First-principles data

Compound  Space group  Method  Remark  Heat of formation [eV/atom]
Zr3Ta5Si8  Pm  WC  -  -0.66
PbSn2ZnS4  Pmm2  PBEsol  -  -0.44
CsCrP2S7  C2  SevenNet-l3i5 (machine-learned potential)  -  -0.60
MnN2Se2  P-3m1  LDA  doubtful: it includes the strain energy of another functional's geometry  -0.21
CaBiF6  C2/m  PET-MAD-S 1.6 (machine-learned potential)  doubtful: it includes the strain energy of another functional's geometry  -2.88
SrP  Fm-3m  PBEsol  -  -0.64
Pb6SiSe8  F-43m  PBEsol  -  -0.30